Q: What does r²SCAN give for tetragonal Ti₂CrIr₂CoGa₂ (P4̄m2)?
A: The a-axis lattice constant is 4.273 Å and the unit-cell parameter c is 6.085 Å.

Q: What does r²SCAN give for a (100)-oriented tetragonal TiNb₂Ga₂ surface (P4/mbm) (d_slab = 13.6 Å)?
A: The electronic DOS in a window of about ±0.2 eV centered on the Fermi energy is 0.890 states/eV per atom.

Q: What does HSE06 give for a (110)-oriented monoclinic Ge₄C surface (C2/m) (d_slab = 3.6 Å)?
A: The ionization potential is 4.82 eV.

Q: What does rev-vdW-DF2 give for the (001) surface of Ta5Ru6Cu (Immm) (19.7 Å film)?
A: The work function is 5.10 eV.